Simulation summary

At the DFT-r2SCAN level, Na3Fr2Br2Cl3 in Cm shows a mean interatomic distance between bromine and its 2 nearest neighbouring atoms of 2.898 angstrom and a mean interatomic distance between chlorine and its 2 nearest neighbouring atoms of 2.812 angstrom.
At the DFT-PBEsol level, Al3Ga2RuSc3 in P-62m shows a DOS within ~0.2 eV of E_F of 0.538 states/eV per atom, a G_Hill of 67.84 GPa, an E_VRH of 167.7 GPa, a C11 of 180.6 GPa, a C12 of 58.45 GPa and a C13 of 73.90 GPa.
At the DFT-HSE06 level, BiScS2 in C2/c (uniaxial strain ε = -1.6% along [010]) shows an atomic volume of 24 Å³ per atom.
At the DFT-r2SCAN level, InCuBeSe3 in Cm (remark: without LO-TO splitting) shows a highest Γ-point phonon frequency of 503 cm-1.